[r2SCAN] Ba₂BiO₂(PO₄) (No. 36), (130) face: γ_surf = 0.38 J/m2
[r2SCAN] ordered CdTe₀.₇₅Se₀.₂₅ (No. 121), (001) face: γ_surf = 0.37 J/m2
[r²SCAN+U+rVV10] PbBiMn₂AlO₈ (No. 8), (201) face: γ_surf = 0.89 J/m2
[r2SCAN] BaPbCo₂Fe₂F₁₂ (No. 9), (11-1) face (remark: may be polar): γ_surf = 0.53 J/m2
[r²SCAN+rVV10] Sr₅As₂Te₂ (No. 63), (132) face: γ_surf = 0.62 J/m2
[r2SCAN] AlSi₂As (No. 122), (100) face: γ_surf = 0.74 J/m2
[r2SCAN] Mg2PN3 (Cc), (110) surface (remark: may be polar): γ_surf = 2.25 J/m2
[r2SCAN] MnCo₇ (No. 225), (110) face: γ_surf = 2.63 J/m2
[r²SCAN+rVV10] Sc₅Se₂S₆ (No. 212), (110) face: γ_surf = 0.67 J/m2
[r2SCAN] Mg₃Ru(SO₄)₄ (No. 12), (113) face (remark: may be polar): γ_surf = 0.77 J/m2
[r2SCAN] scheelite-type SrZnF₄, (001) face: γ_surf = 0.54 J/m2
[r²SCAN+rVV10] Lu₄Pd₃ (No. 139), (112) face: γ_surf = 1.43 J/m2
[r2SCAN] La₆PtGa₂ (No. 189), (21-30) face: γ_surf = 0.87 J/m2
[r²SCAN+rVV10] CsHf₃Sn₂Bi₃ (No. 191), (0001) face: γ_surf = 0.25 J/m2
[r²SCAN+rVV10] BaCu₂O₂ (No. 141), (100) face: γ_surf = 0.79 J/m2
[r²SCAN+U] Lu2Sn2O7 (Fd-3m), (331) surface (remark: may be polar): γ_surf = 1.52 J/m2